First-principles data

PBEsol gives a neutral N vacancy (site 1 of 4) in YSc2N3 (Pmmm) (24-atom cell) a mean radial shift ⟨Δr⟩ of the defect's first neighbours (negative if inward) of 0.080 Å and a greatest distance moved by any host atom of 0.127 Å.
PBEsol gives a neutral Ga vacancy (site 2 of 2) in In4Ga3AlN8 (P-4) (32-atom cell) a mean radial shift ⟨Δr⟩ of the defect's first neighbours (negative if inward) of 0.358 Å and a greatest distance moved by any host atom of 0.358 Å.
r2SCAN predicts that a neutral missing scandium atom in zinc-blende scandium mononitride (periodic cell with 32 atoms) has a mean radial shift ⟨Δr⟩ of the defect's first neighbours (negative if inward) of 0.326 Å and a greatest distance moved by any host atom of 0.326 Å.
PBEsol predicts that a neutral Pt-on-Si antisite (next to 4 Hf, 3 Pt and 3 Si) in HfPtSi2 (Pmn21) (32-atom cell) has a mean radial shift ⟨Δr⟩ of the defect's first neighbours (negative if inward) of 0.036 Å and a greatest distance moved by any host atom of 0.215 Å.
PBEsol predicts that a neutral niobium-on-tantalum antisite (site 1 of 2) in tantalum niobium carbide Ta3NbC4 (Pmmm, orthorhombic) (periodic cell with 32 atoms) has a mean radial shift ⟨Δr⟩ of the defect's first neighbours (negative if inward) of 0.010 Å and a greatest distance moved by any host atom of 0.011 Å.
PBE+D3(BJ) predicts that a neutral missing sulfur atom in Al2SSe (R3m, rhombohedral) (periodic cell with 28 atoms) has a mean radial shift ⟨Δr⟩ of the defect's first neighbours (negative if inward) of -0.237 Å and a greatest distance moved by any host atom of 0.269 Å.
PBE+D3(BJ) gives a neutral selenium-on-sulfur antisite (site 3 of 4) in HfSSe (Pm, monoclinic) (periodic cell with 24 atoms) a mean radial shift ⟨Δr⟩ of the defect's first neighbours (negative if inward) of 0.024 Å and a greatest distance moved by any host atom of 0.028 Å.
PBE predicts that a neutral hafnium-on-zirconium antisite in hafnium titanium zirconium oxide HfTiZr2O8 (P-42m, tetragonal) (periodic cell with 24 atoms) has a mean radial shift ⟨Δr⟩ of the defect's first neighbours (negative if inward) of -0.014 Å and a greatest distance moved by any host atom of 0.019 Å.
PBE gives a neutral missing chlorine atom (next to 3 K and 3 Na) in potassium sodium chloride K2NaCl3 (P-3m1, trigonal) (biaxially strained by -1.2% in the (0001) plane ({111} in cubic notation), cell of 24 atoms) a mean radial shift ⟨Δr⟩ of the defect's first neighbours (negative if inward) of 0.026 Å and a greatest distance moved by any host atom of 0.055 Å.
PBEsol gives a neutral O vacancy (next to 3 Ge) in SnGeO4 (Pmn21) (24-atom cell) a mean radial shift ⟨Δr⟩ of the defect's first neighbours (negative if inward) of -0.008 Å and a greatest distance moved by any host atom of 0.152 Å.
PBE predicts that a neutral Ga vacancy (site 1 of 2) in GaSc2N3 (P3m1) (36-atom cell) has a mean radial shift ⟨Δr⟩ of the defect's first neighbours (negative if inward) of 0.487 Å and a greatest distance moved by any host atom of 0.567 Å.
PBE predicts that a neutral Hf vacancy (site 1 of 2) in Hf2TiN3 (P-3m1) (48-atom cell) has a mean radial shift ⟨Δr⟩ of the defect's first neighbours (negative if inward) of 0.080 Å and a greatest distance moved by any host atom of 0.111 Å.
PBE+D3(BJ) predicts that a neutral missing molybdenum atom in tantalum molybdenum selenide TaMoSe4 (P-6m2, hexagonal) (periodic cell with 24 atoms) has a mean radial shift ⟨Δr⟩ of the defect's first neighbours (negative if inward) of -0.020 Å and a greatest distance moved by any host atom of 0.031 Å.
LDA predicts that a neutral missing oxygen atom (next to 2 Nb and 1 Ta) in tantalum niobium oxide TaNbO5 (Pm, monoclinic) (periodic cell with 28 atoms) has a mean radial shift ⟨Δr⟩ of the defect's first neighbours (negative if inward) of 0.014 Å and a greatest distance moved by any host atom of 0.242 Å.
PBE predicts that a neutral missing indium atom in indium manganese iron oxide In2MnFeO6 (P-6m2, hexagonal) (periodic cell with 30 atoms) has a mean radial shift ⟨Δr⟩ of the defect's first neighbours (negative if inward) of 0.304 Å and a greatest distance moved by any host atom of 0.381 Å.
PBEsol gives a neutral Pt vacancy in Pt2Sn3 (P63/mmc) (30-atom cell) a mean radial shift ⟨Δr⟩ of the defect's first neighbours (negative if inward) of -0.077 Å and a greatest distance moved by any host atom of 0.195 Å.